First-principles data

formula; symmetry; case; method; result
orthorhombic LaBO3; -; window: 650 850; r2SCAN; "wavenumber of the most intense infrared band in the 650–850 cm⁻¹ region 701 1/cm; integrated molar absorption coefficient of the strongest IR line from 650 to 850 cm⁻¹ 238 km/mol per formula unit; summed intensity of all IR-active modes within 650–850 cm⁻¹ per unit volume 3.85 km/mol per Å³; relative contribution of the most intense infrared peak in the range 650–850 cm⁻¹ to the total intensity of the whole spectrum 6 %; highest Γ-point phonon frequency without LO–TO splitting 1381 1/cm"
ThAl; Cmcm; -; r2SCAN; atomic volume 27.0 Å3/atom
In3ScS6; R3, rhombohedral; -; Boltzmann equation in r2SCAN; "Wigner coherence term as a fraction of the total lattice thermal conductivity at 300 K (r2SCAN, Boltzmann transport) 8.82 %; highest-to-lowest directional ratio of lattice thermal conductivity κ_l at 300 K obtained by solving the BTE with r2SCAN force constants 1.19; r2SCAN BTE phonon thermal conductivity κ_ph in the direction of poorest heat conduction at 300 K 2.60 W/m·K; mode-averaged phonon linewidth normalized by frequency at 300 K with the r2SCAN meta-GGA 3.0 %; isotropic average of the lattice thermal conductivity tensor at 300 K (Boltzmann transport, r2SCAN meta-GGA) 2.77 W/m·K"
Be2Nb; P6_3/mmc, hexagonal; (11-22) surface; r2SCAN+rVV10; surface energy γ 2.84 J m-2
Y2CaO4; Cmce, orthorhombic; -; HSE06; "hole Fermi surface complexity factor (HSE06) 2.1; smallest eigenvalue of the HSE06 hole effective mass tensor 0.85 mₑ; HSE06 hole effective mass along the heaviest direction 48.88 mₑ; HSE06 minimum direct VB1–VB2 splitting near the VBM 0.28 eV; assured N_v*K* for holes (HSE06) 2.0; assured valence-band density of states effective mass at the HSE06 level 2.60 mₑ"
SnHfO4; P-42_1m, tetragonal; -; HSE06; theoretical electronic band gap 4.46 eV
YMg2In3; Cmmm; -; linear response in r2SCAN; electron-phonon interaction constant λ 0.35
CoAsS; Pca21; -; r2SCAN+rVV10; bulk elastic modulus 149 GPa